First-principles data

Calculations on a surface Ti atom (bonded to 5 O; 4.5 Å below the adsorbate-free surface's top heavy atom) beside reacted XeF2 (split into Xe (with no bond to the surface) and 2 × F (on Ti)) on bare anatase-phase TiO₂ (101) substrate (coverage 0.86 per nm²) with HSE06 ΔSCF on r²SCAN+rVV10 geometries (remark: its lab check passed, but had no case like this; other products may be lower; less sure for a transition metal in a compound) yield a Ti 2p3/2 binding energy shift relative to the substrate peak of -0.18 eV.

With PBEsol ΔSCF on r²SCAN+rVV10 geometries, we obtain for a surface Ti atom (bonded to 5 N, and to Cl of the adsorbate; level with the adsorbate-free surface's top heavy atom; one of 3 alike) beside intact adsorbed GaCl3 on bare TiN(100) surface (coverage 0.86 per nm²) (remark: its lab check passed, but had no case like this; partly dissociated, with a bond stretched by over 18%; at best metastable, as a reacted form is lower) a Ti 2p3/2 binding energy shift relative to the substrate peak of 0.23 eV.